InAlPAs (space group R3m), neutral In-on-P antisite, 28-atom cell, from the pure elements by rSCAN (remark: doubtful: it includes the strain energy of another functional's geometry) => formation energy E_f 3.63 eV
HfMoC (hafnium molybdenum carbide) (space group Pnma), neutral Hf interstitial (Hf_i), 24-atom cell, from the pure elements by GGA-PBE (remark: doubtful) => formation energy E_f 6.49 eV
MgZnGe2Sb4 (space group I-4), neutral Ge vacancy (V_Ge) (site 2 of 2), 32-atom cell, from the pure elements by PET-OMat-S+D3(BJ) (machine-learned potential) => formation energy E_f 1.14 eV
PbSi2C3 (space group P63mc), neutral Pb vacancy (V_Pb), 36-atom cell, from the pure elements by BLYP (remark: doubtful: it includes the strain energy of another functional's geometry) => formation energy E_f -2.43 eV
TaWMo2P4 (space group Cm), neutral P interstitial, 24-atom cell, from the pure elements by revTPSS (remark: doubtful: it includes the strain energy of another functional's geometry) => formation energy E_f 4.06 eV
InGa7Se8 (space group P3m1), neutral In-on-Ga antisite (site 7 of 7), 48-atom cell, from the pure elements by PBE+D3(BJ) => formation energy E_f 0.23 eV
In2AlP3 (indium aluminum phosphide) (space group P3m1), neutral Al vacancy (V_Al), 24-atom cell, from the pure elements by GGA-PBEsol (remark: doubtful) => formation energy E_f 4.57 eV
Sb2Te3 (space group Pnma), neutral Te vacancy (site 2 of 3), 40-atom cell, Sb-rich by PBE+D3(BJ) => formation energy E_f 1.42 eV
Sc3AlN4 (space group Pmmm), neutral Al-on-Sc antisite (site 2 of 2), under +0.75% of biaxial strain in the (100) plane ({110} on the underlying cubic axes), 32-atom cell, from the pure elements by LAK (remark: doubtful: it includes the strain energy of another functional's geometry) => formation energy E_f 2.23 eV
tetragonal perovskite lead(II) titanate, neutral Ti vacancy (V_Ti), 30-atom cell, from the pure elements by GGA-PBEsol => formation energy E_f 13.28 eV
Al2PAs (space group R3m), neutral As interstitial (As_i), 28-atom cell, from the pure elements by PET-OMat-S (machine-learned potential) => formation energy E_f 3.19 eV
Au2InGa2 intermetallic (space group P63/mmc), neutral Au vacancy (V_Au), 30-atom cell, from the pure elements by r²SCAN => formation energy E_f 1.43 eV